Calculated properties

DFT-HSE06 gives interstitial oxygen in low-density amorphous InGaZnO₄ (5.53 g/cm³) (at a site where it rests at charge 0 as a peroxide ion, with O bonded to Zn at 2.00 Å, Ga at 2.05 Å, In at 2.38 Å, and O bonded to Zn at 1.97 Å, Zn at 2.11 Å) (remark: a learned potential made the glass; not checked against measurements, and a related check on crystals missed; a single hole may be bound too weakly; one site in one model; includes a lasting rearrangement of the glass) a transition level ε(-1/0) measured down from the CBM of 1.08 eV, a transition level ε(-2/-1) measured down from the CBM of 1.19 eV, a transition level ε(-1/0) measured from the VBM of 1.53 eV and a transition level ε(-2/-1) measured from the VBM of 1.41 eV. DFT-HSE06 gives Be_{Mo} in 2H-MoS₂ in P6₃/mmc a transition level ε(-2/-1) measured down from the CBM of 0.40 eV. DFT-r2SCAN predicts that N on O's site in amorphous Ga-Zn oxide (Ga:Zn = 1:2) (at an O site originally bonded to Ga at 1.77 Å, Zn at 1.90 Å, Zn at 1.96 Å) (remark: a learned potential made the glass; not checked against measurements, and a related check on crystals missed; a single hole may be bound too weakly; one site in one model) has a transition level ε(0/+1) measured down from the CBM of 0.79 eV, a transition level ε(-1/0) measured down from the CBM of 0.47 eV, a transition level ε(0/+1) measured from the VBM of 0.77 eV and a transition level ε(-1/0) measured from the VBM of 1.08 eV. DFT-HSE06 predicts that interstitial Cr in trigonal Te in P3121 (remark: an unsure finite-size correction; a lower state may be missing; spin-orbit coupling matters here, and is left out; less sure for a partly filled d or f shell; a charge may not be stable; this method missed its lab check) has a transition level ε(+1/+2) measured down from the CBM of 0.46 eV. DFT-r2SCAN predicts that H_i in a-In-Sn-Zn-O (In:Sn:Zn = 4:1:1) (150-atom sample no. 1) (remark: a learned potential made the glass; not checked against measurements; the RPA puts such levels lower in energy) has a charge transition level ε(+1/-1) below the CBM using the lowest-energy site of each charge state (-1 state restricted to the hydride) of -1.33 eV.